clean (111) surface of rhodium, surface Rh atom (bonded to 9 Rh, and to Cl of the adsorbate; level with the adsorbate-free surface's top heavy atom; one of 4 alike) beside reacted NbCl5 (split into Cl4Nb (on Rh) and Cl (on Rh)), surface concentration Γ = 1.01 nm⁻²
functional: r2SCAN+rVV10
remark: other products may be lower
shortest Rh-Rh bond distance: 2.63 Å
d_max(Rh–Rh): 2.76 Å
bond length between surface Rh and adsorbate Cl: 2.43 Å